In experiments on unstrained ErS (Fm-3m), the density is 8.38 g/cm³. At the PBE level, ErS in Fm-3m (+2.4% uniaxial strain along [001]) (remark: not the ground state) shows a mass density of 7.502 g/cm^3, an average nearest-neighbour interatomic distance of 2.781 Å, a distance from sulfur to the closest atom in its first coordination shell of 2.781 Å, a longest S–X distance (X = first-shell neighbor) of 2.852 Å and a strain averaged over the two transverse directions of -0.139 %.
At the PBEsol level, Pb5C4Ge in R3m, rhombohedral shows a mass density of 9.270 g/cm^3, an average nearest-neighbour interatomic distance of 2.332 Å and a mean first-shell distance ⟨R⟩ for the Pb site of 2.317 Å.
At the PBE level, AlGa4PAs4 in Cm, monoclinic shows a mass density of 4.577 g/cm^3, an average nearest-neighbour interatomic distance of 2.446 Å, a cell length a of 13.35 Å, a unit-cell parameter b of 4.031 Å, a lattice constant c of 9.862 Å and a conventional unit cell angle β of 119.5 °.
At the PBE level, ScYAlN3 in P3m1, trigonal shows a mass density of 4.858 g/cm^3, an average nearest-neighbour interatomic distance of 2.230 Å, a cell length a of 3.209 Å, a lattice constant c of 7.774 Å and a ⟨d_NN⟩ (Y site, 6-fold coordination) of 2.361 Å.